First-principles data

rhombohedral BiAlO3, Ag_Al defect, on 1 of 8 sublattice sites by GGA-PBEsol => substitution energy E_sub 9.27 eV